Simulation summary

Formula & Case & Theory & Remark & C_Q(¹⁷O) [MHz] \\
\hline
amorphous InGaZnO$_4$ quenched at 3 K/ps & O atom (bonded to 1 Ga and 3 Zn; 3.45 Å from the defect) at an O vacancy holding two H (charge +2; as one H on metal and a hydroxyl; the missing O was bonded to 2 In and 1 Zn; nearest metals In at 2.1 Å, Zn at 2.1 Å, In at 2.2 Å, Ga at 2.9 Å and Zn at 3.4 Å) & LAK on r²SCAN geometries & such values missed their lab check; a learned potential made the glass & 3.53 \\